Calculated properties

NdInOSe2 (P4/nmm, #129)
functional: BEEF-vdW
magnetic moment: 0.60 μB per atom

MnGa2 (P6/mmm, #191)
functional: DFT-r2SCAN
magnetic moment: 0.00 μB per atom

MnPtNi4 (Cmmm, #65), +1.5% axial strain along [100] at fixed cross-section
functional: DFT-PBEsol
magnetic moment: 1.02 μB per atom

TiAuZn (P4mm)
functional: DFT-HSE06
magnetic moment: 0.35 μB per atom

L12 Mn3Ge (Pm-3m), -2.4% uniaxial strain along [001]
functional: DFT-r2SCAN
magnetic moment: 2.33 μB per atom
measured: unstrained Mn3Ge (D0_22, I4/mmm): saturation moment per atom = 0.23 μB (298 K, composition Mn3.4Ge)

VTiTaO6 (P42nm, #102)
functional: DFT-r2SCAN
magnetic moment: 0.22 μB per atom

FeRhNi (I4mm, #107)
functional: LDA (VWN)
magnetic moment: 1.00 μB per atom

AgCuF6 (R-3), -1.2% biaxial strain in the (11-20) plane
functional: PBEsol+U
remark: doubtful: a missing or small moment may come from starting with too little spin, or none
magnetic moment: 0.00 μB per atom

Ni2Au (I4/mmm)
functional: r2SCAN+SOC
magnetic moment: 0.45 μB per atom

AlB2-type MnB2, shear strain of +3.38% between the [0001] and [11-20] directions
functional: HISS
magnetic moment: 0.00 μB per atom
measured: unstrained MnB2 (AlB2 type, P6/mmm): saturation moment per atom = 0.0833 μB (bulk magnetic measurements)

Li3EuBi2S6 (C2/m, #12)
functional: DFT-r2SCAN
magnetic moment: 0.51 μB per atom

Fe7Pd (R-3m)
functional: DFT-PBEsol
magnetic moment: 2.27 μB per atom